monoclinic Bi3ClCuO12P3 in P2_1/m | HSE06 | calculated band gap: 4.43 eV
TbCo2P in Pnma, no spin | r²SCAN (remark: 4f levels left out) | calculated band gap: 0.00 eV